Computed values

Interstitial Rh in VN (space group P-6m2) was studied in DFT-r2SCAN, where its QTAIM atomic charge q(Rh) equals -0.20 e, its Rh site moment, m(Rh) equals 0 μ_B, its trace of the relaxation volume tensor equals 23.8 Å³, its d$_{min}$(Rh-N) equals 1.84 Å and its d$_{min}$(Rh-V) equals 2.17 Å. Within DFT-r2SCAN, an added rhodium atom in borosilicate glass with B:Si = 4:15 (q = 0, average of the lowest-energy sites of the cells) (remark: the glass is a bond-switching model) is found to have a Bader effective charge of Rh, positive for electron loss of 0.22 e and a spin moment of the whole cell (N↑ − N↓) of 1 μ_B. Within DFT-r2SCAN, amorphous Zn$_2$SiO$_4$ with one added Rh atom (q = 0, average of the lowest-energy sites of the cells) (remark: a learned potential made the glass) is found to have a Bader effective charge of Rh, positive for electron loss of 0.26 e and a spin moment of the whole cell (N↑ − N↓) of 1 μ_B. Within r2SCAN on r2SCAN+rVV10 geometries, a surface Rh atom (bonded to H and 9 Rh; level with the adsorbate-free surface's top heavy atom; one of 2 alike) beside reacted MeSH (split into CH3S (on Rh) and H (on Rh)) on uncovered (111) face of rhodium (coverage = 1.01/nm2) (remark: other products may be lower) is found to have a ground-state q$_{Bader}$(Rh) of -0.02 e and a Bader atomic charge q(Rh) in the core-hole final state, hole charge counted of -0.14 e. Interstitial Rh in NbSi2 (space group P6222) was studied in DFT-r2SCAN, where its QTAIM atomic charge q(Rh) equals -2.44 e, its Rh site moment, m(Rh) equals 0 μ_B, its trace of the relaxation volume tensor equals 20.8 Å³, its d$_{min}$(Rh-Si) equals 2.20 Å and its d$_{min}$(Rh-Nb) equals 2.74 Å. A Rh atom occupying a Ti lattice site in TiC (space group Fm$\bar{3}$m) was studied in DFT-r2SCAN, where its QTAIM atomic charge q(Rh) equals 0.59 e, its Rh site moment, m(Rh) equals 0 μ_B, its trace of the relaxation volume tensor equals -0.6 Å³ and its d$_{min}$(Rh-C) equals 2.19 Å. Within DFT-r2SCAN, brittle cleavage along a (100) sheet of Rh solutes occupying Mo lattice sites in Mo (space group Im$\bar{3}$m) (2.52 Rh atoms/nm² (1 per 4 primitive in-plane cells), charge-neutral supercell, cleavage plane between atomic layers 1.58 Å apart, Rh in the crystal prior to cleavage) (remark: r2SCAN probably overstates the clean faces' magnetism) is found to have a QTAIM atomic charge q(Rh) of -0.95 e, a d$_{min}$(Rh-Mo) of 2.763 Å and an elongation along the sheet normal of -0.03 Å. Within DFT-r2SCAN, a Rh atom occupying a Ta lattice site in TiTaN$_2$ (space group I4$_1$/amd) (chemically ordered alloy) is found to have a QTAIM atomic charge q(Rh) of 0.07 e, a Rh site moment, m(Rh) of 0 μ_B, a trace of the relaxation volume tensor of 4.8 Å³ and a d$_{min}$(Rh-N) of 1.93 Å.